adsorbate-free Rh(111), C atom (bonded to 2 H and 2 C; one of 2 alike) of intact adsorbed Ru(EtCp)2, surface concentration Γ = 1.01 nm⁻² by r²SCAN on r²SCAN+rVV10 geometries (remark: partly dissociated, with a bond stretched by over 18%) => range of initial-state C 1s core-level shifts among like atoms (max − min) 0.30 eV